[MACE-MPA-0 (machine-learned potential)] NbSiSb (P4/nmm): shear modulus (Hill average) = 87.66 GPa, Young's modulus (Hill average) = 224.7 GPa, elastic constant C11 = 280.0 GPa, elastic constant C12 = 128.3 GPa, elastic constant C13 = 125.3 GPa, elastic constant C33 = 232.0 GPa
[LDA] Cd3SeTe2 (Cc), point defect I_Se, site fraction 1/6 (remark: doubtful: it includes the strain energy of another functional's geometry): substitution energy = 0.78 eV
[LDA] CdBr2 (R-3m), isolated sheet, 3-layer-thick film: cleavage energy = 0.21 J/m²
[HSE06] Pt2Ni (I4/mmm), (001) slab, film thickness 22.0 Å (remark: doubtful: it includes the strain energy of another functional's geometry): surface energy = 1.73 J/m²
[PBEsol] Ir3Zn7 (C2/m): density of states within about 0.2 eV of the Fermi level = 0.284 states/eV per atom
[SOGGA] pyrite-type SnN2, point defect V_N⁰, 24-atom simulation cell, Sn-rich chemical potentials (remark: doubtful: it includes the strain energy of another functional's geometry): defect formation energy = 1.42 eV
[PBEsol] Fe7Ni3, (100) film, about 13 Å thick ({110} on the underlying cubic axes): work function = 4.44 eV
[PBEsol] Ni2Fe2Co2Pd (Pm): density = 9.460 g/cm³, mean distance to the nearest neighbour = 2.476 Å, lattice constant a = 4.366 Å, lattice constant b = 2.539 Å, lattice constant c = 14.45 Å, β of the conventional cell = 96.24 °
[rev-vdW-DF2] ScHfCu (P4/nmm): density of states within about 0.2 eV of the Fermi level = 1.258 states/eV per atom
[r2SCAN+SOC] Sr5Pt2Sn (I4/mcm), Ca substituting for Sr (3-fold site), 10% Ca: density of states within about 0.4 eV of the Fermi level = 0.526 states/eV per atom
[r2SCAN+SOC] GaSnBi (I4mm), (110) slab, film thickness 12.2 Å: work function = 4.07 eV
[r2SCAN] NaAlSe2 (C2/m): lattice constant a = 6.413 Å, lattice constant b = 13.70 Å, lattice constant c = 6.209 Å